Computed values

Formula & Space group & Case & Theory & Result \\
\hline
Hf3SnO8 & P-4m2 & at 12 GPa & DFT (PBE) & computed smallest direct gap 2.823 eV \\
Cu4In7Sn & P-43m & with the lattice vectors of Au4In7Sn & DFT (PBE) & mean distance to the nearest neighbour 2.875 Å; mean distance from the Cu site to its 8 nearest neighbours 2.888 Å \\
HfTaFe4 & P63mc & biaxially strained by +1.5% in the (0001) plane & DFT (PBE) & density of states within about 0.4 eV of the Fermi level 1.084 states/eV per atom; spin polarisation near the Fermi level -10.20 %; largest spin moment on one atom 1.818 μB; mean in-plane stress, positive in tension 4.317 GPa \\
Co2PdNi4 & R-3m & biaxially strained by +1.2% in the (0001) plane & PET-OMat-S (machine-learned potential) & volume 11.8 Å³ per atom \\